Formula  Case  Theory  Remark  log10(D [cm²/s]) (q = +2, T = 100 °C)  log10(D [cm²/s]) (q = +2, T = 200 °C)  log10(D [cm²/s]) (q = +2, T = 300 °C)  log10(D [cm²/s]) (q = +2, T = 400 °C)
low-density amorphous InGaZnO4 (4.75 g/cm³) with an O vacancy  model 7 (168 atoms/cell)  HSE06 (relaxed in HSE06) + transition-state theory with r2SCAN prefactors  a learned potential made the glass; not checked against measurements  -25.1  -20.4  -17.4  -15.3